Relaxed structures from a DFT study of W on C's site at the 30° Shockley partial in C (Fd-3m)

They can include metastable forms and reference structures, such as a clean host or a free molecule. Learned potentials proposed many of the starting structures, and made any amorphous part.

The defect in the perfect supercell (C575W, net moment 2 μB), relaxed in r2SCAN:
576
Lattice="13.0796 -12.3316 0 13.0796 12.3316 0 0 0 10.0687" pbc="T T T"
C 13.081 -10.787 0.001
C 14.531 -10.278 0.001
C 10.173 -8.727 0.001
C 14.528 -8.737 0.001
C 11.625 -8.217 0.001
C 15.977 -8.229 0.002
C 7.266 -6.675 0
C 11.623 -6.677 0.001
C 15.971 -6.687 0.004
C 8.719 -6.163 0
C 13.074 -6.166 0.001
C 17.416 -6.179 0.007
C 8.719 -4.623 0
C 13.071 -4.624 0.001
C 17.382 -4.627 0.028
C 5.815 -4.109 0
C 10.17 -4.11 0
C 14.52 -4.111 0.002
C 18.814 -4.124 0.021
C 5.814 -2.569 0
C 10.171 -2.57 0
C 14.526 -2.569 0.001
C 23.26 -2.559 0.011
C 2.909 -2.055 0
C 7.267 -2.056 0
C 11.624 -2.057 0
C 15.978 -2.053 0.001
C 20.332 -1.976 0.021
C 2.907 -0.515 0
C 7.267 -0.516 0
C 11.626 -0.517 0
C 15.982 -0.512 0.001
C 20.328 -0.458 0.028
C 24.712 -0.505 0.002
C 0.004 0.003 0.001
C 4.36 -0.002 0
C 8.72 -0.003 0
C 13.079 -0.002 0
C 17.435 0.007 0.001
C 21.804 0.027 0.007
C 4.357 1.536 0.001
C 8.721 1.537 0
C 13.081 1.538 0
C 17.437 1.548 0.001
C 21.801 1.559 0.004
C 5.811 2.049 0.001
C 10.177 2.047 0
C 14.534 2.054 0
C 18.889 2.068 0.002
C 23.256 2.067 0.001
C 5.807 3.586 0.002
C 10.18 3.584 0.003
C 14.536 3.596 0
C 18.891 3.605 0.001
C 7.264 4.101 0.003
C 11.633 4.103 0.001
C 15.988 4.112 0
C 20.345 4.117 0.001
C 7.259 5.641 0.011
C 11.638 5.644 0.003
C 15.99 5.653 0
C 13.089 6.162 0.001
C 17.442 6.169 0
C 13.093 7.705 0.003
C 17.443 7.709 0
C 14.542 8.221 0
C 14.537 9.763 0
C 11.633 10.281 0.003
C 8.753 6.112 0.05
C 10.234 8.207 0.05
C 8.875 7.597 0.253
C 12.353 -10.273 1.26
C 12.351 -8.733 1.26
C 16.708 -8.739 1.26
C 9.445 -8.215 1.26
C 13.802 -8.222 1.26
C 9.445 -6.676 1.259
C 13.799 -6.681 1.26
C 18.157 -6.687 1.262
C 6.54 -6.162 1.259
C 10.897 -6.164 1.259
C 15.247 -6.169 1.262
C 6.541 -4.622 1.258
C 10.896 -4.624 1.259
C 15.238 -4.625 1.268
C 19.611 -4.636 1.265
C 7.993 -4.109 1.258
C 12.347 -4.111 1.259
C 16.678 -4.113 1.272
C 21.092 -4.124 1.322
C 3.636 -2.569 1.258
C 7.993 -2.569 1.258
C 12.349 -2.57 1.259
C 16.701 -2.567 1.262
C 21.081 -2.558 1.265
C 5.088 -2.055 1.258
C 9.445 -2.057 1.258
C 13.802 -2.056 1.259
C 18.158 -2.05 1.26
C 22.532 -2.047 1.263
C 0.731 -0.512 1.26
C 5.087 -0.516 1.259
C 9.447 -0.517 1.258
C 13.805 -0.515 1.259
C 18.16 -0.504 1.262
C 22.529 -0.502 1.262
C 2.182 0 1.259
C 6.54 -0.003 1.259
C 10.901 -0.005 1.258
C 15.257 0.001 1.259
C 19.61 0.033 1.272
C 23.983 0.007 1.26
C 2.18 1.54 1.259
C 6.539 1.536 1.259
C 10.903 1.533 1.259
C 15.259 1.542 1.259
C 23.98 1.548 1.26
C 19.613 1.563 1.267
C 7.994 2.047 1.26
C 3.632 2.052 1.259
C 12.356 2.05 1.259
C 16.712 2.059 1.259
C 21.071 2.069 1.262
C 7.995 3.584 1.263
C 12.359 3.59 1.26
C 16.714 3.6 1.259
C 21.072 3.606 1.26
C 5.082 4.104 1.26
C 9.46 4.08 1.275
C 13.811 4.108 1.259
C 18.166 4.117 1.259
C 9.468 5.599 1.286
C 13.814 5.649 1.26
C 18.167 5.656 1.259
C 6.535 6.157 1.263
C 10.921 6.151 1.27
C 15.266 6.166 1.259
C 10.956 7.705 1.286
C 15.268 7.707 1.259
C 12.386 8.219 1.275
C 16.718 8.222 1.258
C 12.364 9.764 1.263
C 13.813 10.279 1.26
C 13.08 -10.789 2.518
C 14.532 -10.277 2.518
C 10.172 -8.731 2.518
C 14.53 -8.736 2.518
C 11.624 -8.219 2.518
C 15.982 -8.224 2.518
C 7.266 -6.675 2.518
C 11.622 -6.679 2.518
C 15.979 -6.682 2.518
C 8.718 -6.162 2.517
C 13.073 -6.166 2.518
C 17.432 -6.169 2.519
C 8.718 -4.623 2.517
C 13.07 -4.625 2.52
C 17.427 -4.627 2.52
C 5.816 -4.109 2.517
C 10.17 -4.11 2.517
C 14.518 -4.112 2.521
C 18.886 -4.113 2.519
C 5.815 -2.569 2.517
C 10.171 -2.57 2.517
C 14.526 -2.569 2.519
C 18.891 -2.568 2.516
C 23.261 -2.566 2.521
C 2.911 -2.054 2.518
C 7.267 -2.056 2.517
C 11.624 -2.058 2.517
C 15.98 -2.053 2.519
C 20.346 -2.048 2.519
C 2.909 -0.514 2.518
C 7.267 -0.517 2.517
C 11.626 -0.519 2.517
C 15.982 -0.512 2.519
C 20.344 -0.502 2.52
C 24.71 -0.51 2.518
C 0.003 0.002 2.518
C 4.361 -0.001 2.517
C 8.72 -0.005 2.517
C 13.079 -0.003 2.517
C 17.435 0.005 2.519
C 21.8 0.008 2.519
C 4.36 1.539 2.518
C 8.722 1.533 2.518
C 13.082 1.537 2.517
C 17.437 1.547 2.519
C 21.799 1.55 2.518
C 10.179 2.041 2.521
C 5.813 2.051 2.518
C 14.534 2.054 2.517
C 18.889 2.069 2.521
C 23.253 2.06 2.518
C 5.811 3.591 2.518
C 10.183 3.574 2.524
C 14.537 3.595 2.517
C 18.891 3.606 2.519
C 7.267 4.102 2.519
C 11.635 4.099 2.521
C 15.989 4.112 2.517
C 20.345 4.118 2.518
C 7.266 5.643 2.521
C 11.641 5.642 2.522
C 15.991 5.653 2.517
C 8.726 6.149 2.529
C 13.093 6.162 2.521
C 17.442 6.169 2.517
C 13.104 7.706 2.524
C 17.444 7.709 2.517
C 10.191 8.221 2.529
C 14.549 8.221 2.521
C 14.541 9.764 2.518
C 11.634 10.279 2.519
C 8.724 7.704 2.557
C 12.353 -10.274 3.776
C 12.351 -8.734 3.776
C 16.71 -8.737 3.776
C 9.445 -8.217 3.776
C 13.803 -8.222 3.776
C 9.444 -6.677 3.776
C 13.8 -6.681 3.776
C 18.162 -6.683 3.776
C 6.54 -6.161 3.776
C 10.896 -6.165 3.776
C 15.252 -6.168 3.776
C 6.541 -4.622 3.776
C 10.894 -4.624 3.776
C 15.249 -4.626 3.776
C 19.616 -4.628 3.776
C 7.993 -4.109 3.776
C 12.344 -4.111 3.776
C 16.704 -4.112 3.776
C 21.078 -4.114 3.776
C 3.638 -2.568 3.776
C 7.993 -2.57 3.776
C 12.349 -2.57 3.776
C 16.708 -2.568 3.776
C 21.075 -2.565 3.776
C 5.089 -2.055 3.776
C 9.445 -2.057 3.776
C 13.801 -2.056 3.776
C 18.164 -2.054 3.776
C 22.53 -2.051 3.776
C 0.73 -0.512 3.776
C 5.088 -0.515 3.776
C 9.447 -0.519 3.776
C 13.804 -0.515 3.776
C 18.164 -0.51 3.776
C 22.527 -0.508 3.776
C 2.182 0 3.776
C 6.54 -0.003 3.776
C 10.902 -0.008 3.776
C 15.257 0.001 3.776
C 19.617 0.008 3.776
C 23.981 0.004 3.776
C 2.18 1.541 3.776
C 6.54 1.537 3.776
C 10.905 1.528 3.776
C 15.259 1.542 3.776
C 23.98 1.545 3.776
C 19.617 1.551 3.776
C 7.994 2.048 3.776
C 12.357 2.048 3.776
C 3.633 2.053 3.776
C 16.711 2.059 3.776
C 21.072 2.063 3.776
C 7.995 3.587 3.776
C 12.361 3.588 3.776
C 16.714 3.6 3.776
C 21.072 3.603 3.776
C 5.084 4.106 3.776
C 9.453 4.094 3.776
C 13.813 4.106 3.776
C 18.165 4.119 3.776
C 9.454 5.636 3.776
C 13.818 5.648 3.776
C 18.167 5.657 3.776
C 6.537 6.16 3.776
C 10.91 6.158 3.776
C 15.268 6.165 3.776
C 10.917 7.705 3.776
C 15.274 7.708 3.776
C 12.371 8.22 3.776
C 16.721 8.222 3.776
C 12.362 9.764 3.776
C 13.813 10.278 3.776
C 13.08 -10.789 5.034
C 14.532 -10.277 5.034
C 10.172 -8.731 5.034
C 14.53 -8.736 5.034
C 11.624 -8.219 5.034
C 15.982 -8.224 5.034
C 7.266 -6.675 5.034
C 11.622 -6.679 5.034
C 15.979 -6.682 5.033
C 8.718 -6.162 5.034
C 13.073 -6.166 5.033
C 17.432 -6.169 5.032
C 8.718 -4.623 5.034
C 13.07 -4.625 5.032
C 17.427 -4.627 5.032
C 5.816 -4.109 5.035
C 10.17 -4.11 5.034
C 14.518 -4.112 5.031
C 18.886 -4.113 5.033
C 5.815 -2.569 5.035
C 10.171 -2.57 5.035
C 14.526 -2.569 5.033
C 18.891 -2.568 5.035
C 23.261 -2.566 5.03
C 2.911 -2.054 5.034
C 7.267 -2.056 5.034
C 11.624 -2.058 5.035
C 15.98 -2.053 5.032
C 20.346 -2.048 5.033
C 2.909 -0.514 5.034
C 7.267 -0.517 5.034
C 11.626 -0.519 5.035
C 15.982 -0.512 5.033
C 20.344 -0.502 5.032
C 24.71 -0.51 5.033
C 0.003 0.002 5.034
C 4.361 -0.001 5.034
C 8.72 -0.005 5.034
C 13.079 -0.003 5.035
C 17.435 0.005 5.032
C 21.8 0.008 5.032
C 4.36 1.539 5.034
C 8.722 1.533 5.033
C 13.082 1.537 5.035
C 17.437 1.547 5.033
C 21.799 1.55 5.033
C 10.179 2.041 5.031
C 5.813 2.051 5.034
C 14.534 2.054 5.035
C 18.889 2.069 5.031
C 23.253 2.06 5.034
C 5.811 3.591 5.034
C 10.183 3.574 5.028
C 14.537 3.595 5.035
C 18.891 3.606 5.032
C 7.267 4.102 5.033
C 11.635 4.099 5.031
C 15.989 4.112 5.035
C 20.345 4.118 5.033
C 7.266 5.643 5.03
C 11.641 5.642 5.029
C 15.991 5.653 5.035
C 8.726 6.149 5.022
C 13.093 6.162 5.031
C 17.442 6.169 5.035
C 8.724 7.704 4.994
C 13.104 7.706 5.028
C 17.444 7.709 5.035
C 10.191 8.221 5.022
C 14.549 8.221 5.03
C 14.541 9.764 5.033
C 11.634 10.279 5.033
C 21.092 -4.124 6.23
C 12.353 -10.273 6.292
C 12.351 -8.733 6.292
C 16.708 -8.739 6.292
C 9.445 -8.215 6.292
C 13.802 -8.222 6.292
C 9.445 -6.676 6.292
C 13.799 -6.681 6.291
C 18.157 -6.687 6.29
C 6.54 -6.162 6.293
C 10.897 -6.164 6.293
C 15.247 -6.169 6.289
C 6.541 -4.622 6.293
C 10.896 -4.624 6.293
C 15.238 -4.625 6.284
C 19.611 -4.636 6.286
C 7.993 -4.109 6.293
C 12.347 -4.111 6.292
C 16.678 -4.113 6.279
C 3.636 -2.569 6.293
C 7.993 -2.569 6.293
C 12.349 -2.57 6.293
C 16.701 -2.567 6.289
C 21.081 -2.558 6.286
C 5.088 -2.055 6.293
C 9.445 -2.057 6.293
C 13.802 -2.056 6.292
C 18.158 -2.05 6.291
C 22.532 -2.047 6.288
C 0.731 -0.512 6.292
C 5.087 -0.516 6.293
C 9.447 -0.517 6.293
C 13.805 -0.515 6.293
C 18.16 -0.504 6.289
C 22.529 -0.502 6.29
C 2.182 0 6.292
C 6.54 -0.003 6.293
C 10.901 -0.005 6.293
C 15.257 0.001 6.292
C 19.61 0.033 6.279
C 23.983 0.007 6.291
C 2.18 1.54 6.292
C 6.539 1.536 6.292
C 10.903 1.533 6.292
C 15.259 1.542 6.293
C 23.98 1.548 6.292
C 19.613 1.563 6.284
C 7.994 2.047 6.292
C 3.632 2.052 6.292
C 12.356 2.05 6.293
C 16.712 2.059 6.292
C 21.071 2.069 6.289
C 7.995 3.584 6.289
C 12.359 3.59 6.292
C 16.714 3.6 6.293
C 21.072 3.606 6.291
C 5.082 4.104 6.291
C 9.46 4.08 6.277
C 13.811 4.108 6.293
C 18.166 4.117 6.292
C 9.468 5.599 6.265
C 13.814 5.649 6.292
C 18.167 5.656 6.293
C 6.535 6.157 6.288
C 10.921 6.151 6.282
C 15.266 6.166 6.293
C 10.956 7.705 6.265
C 15.268 7.707 6.292
C 12.386 8.219 6.277
C 16.718 8.222 6.293
C 12.364 9.764 6.289
C 13.813 10.279 6.292
C 8.875 7.597 7.298
C 15.971 -6.687 7.548
C 17.416 -6.179 7.544
C 17.382 -4.627 7.524
C 14.52 -4.111 7.549
C 18.814 -4.124 7.53
C 23.26 -2.559 7.541
C 20.332 -1.976 7.53
C 20.328 -0.458 7.524
C 24.712 -0.505 7.55
C 21.804 0.027 7.544
C 21.801 1.559 7.548
C 18.889 2.068 7.549
C 10.18 3.584 7.549
C 7.264 4.101 7.549
C 7.259 5.64 7.541
C 11.638 5.644 7.548
C 8.753 6.112 7.501
C 13.093 7.705 7.548
C 10.234 8.207 7.501
C 11.633 10.281 7.548
C 13.081 -10.787 7.551
C 14.531 -10.278 7.551
C 10.173 -8.727 7.551
C 14.528 -8.737 7.55
C 11.625 -8.217 7.551
C 15.977 -8.229 7.55
C 7.266 -6.675 7.551
C 11.623 -6.677 7.551
C 8.719 -6.163 7.551
C 13.074 -6.166 7.551
C 8.719 -4.623 7.551
C 13.071 -4.624 7.551
C 5.815 -4.109 7.552
C 10.17 -4.11 7.551
C 5.814 -2.569 7.552
C 10.171 -2.57 7.552
C 14.526 -2.569 7.551
C 18.877 -2.558 7.554
C 2.909 -2.055 7.551
C 7.267 -2.056 7.552
C 11.624 -2.057 7.551
C 15.978 -2.053 7.55
C 2.907 -0.515 7.551
C 7.267 -0.516 7.551
C 11.626 -0.517 7.552
C 15.982 -0.512 7.551
C 0.004 0.003 7.55
C 4.36 -0.002 7.551
C 8.72 -0.003 7.552
C 13.079 -0.002 7.551
C 17.435 0.007 7.55
C 4.357 1.536 7.551
C 8.721 1.537 7.551
C 13.081 1.538 7.551
C 17.437 1.548 7.551
C 5.811 2.049 7.55
C 10.177 2.047 7.551
C 14.534 2.054 7.551
C 23.256 2.067 7.55
C 5.807 3.586 7.55
C 14.536 3.596 7.551
C 18.891 3.605 7.551
C 11.633 4.103 7.55
C 15.988 4.112 7.551
C 20.345 4.117 7.551
C 15.99 5.653 7.551
C 13.089 6.162 7.55
C 17.442 6.169 7.552
C 17.443 7.709 7.552
C 14.542 8.221 7.551
C 14.537 9.763 7.551
C 12.357 -10.266 8.81
C 16.699 -8.752 8.81
C 12.354 -8.729 8.81
C 9.446 -8.215 8.81
C 13.803 -8.22 8.81
C 9.445 -6.676 8.81
C 13.8 -6.68 8.81
C 18.126 -6.73 8.81
C 6.54 -6.162 8.81
C 10.897 -6.164 8.81
C 15.249 -6.168 8.81
C 19.556 -6.218 8.81
C 19.312 -4.734 8.81
C 6.541 -4.622 8.81
C 10.896 -4.623 8.81
C 15.242 -4.625 8.81
C 7.993 -4.109 8.81
C 12.347 -4.111 8.81
C 16.684 -4.11 8.81
W 21.068 -4.107 8.81
C 3.636 -2.569 8.81
C 7.993 -2.569 8.81
C 12.35 -2.57 8.81
C 16.701 -2.567 8.81
C 21.073 -2.243 8.81
C 5.088 -2.055 8.81
C 9.446 -2.056 8.81
C 13.802 -2.056 8.81
C 18.155 -2.048 8.81
C 22.553 -1.978 8.81
C 0.728 -0.514 8.81
C 5.087 -0.515 8.81
C 9.447 -0.516 8.81
C 13.805 -0.515 8.81
C 18.16 -0.503 8.81
C 22.559 -0.459 8.81
C 2.179 -0.002 8.81
C 6.54 -0.002 8.81
C 10.9 -0.004 8.81
C 15.257 0.001 8.81
C 19.609 0.028 8.81
C 23.997 0.031 8.81
C 2.176 1.536 8.81
C 6.539 1.538 8.81
C 10.902 1.535 8.81
C 15.259 1.542 8.81
C 19.614 1.559 8.81
C 23.99 1.561 8.81
C 3.626 2.045 8.81
C 7.994 2.051 8.81
C 12.355 2.051 8.81
C 16.712 2.059 8.81
C 21.072 2.067 8.81
C 7.994 3.592 8.81
C 12.358 3.591 8.81
C 16.713 3.6 8.81
C 21.072 3.605 8.81
C 5.063 4.082 8.81
C 9.453 4.1 8.81
C 13.81 4.108 8.81
C 18.166 4.117 8.81
C 9.463 5.639 8.81
C 13.813 5.65 8.81
C 18.167 5.656 8.81
C 10.912 6.157 8.81
C 15.265 6.166 8.81
C 10.917 7.695 8.81
C 15.267 7.708 8.81
C 12.364 8.218 8.81
C 16.717 8.222 8.81
C 12.356 9.763 8.81
C 13.809 10.276 8.81
C 18.877 -2.558 10.067
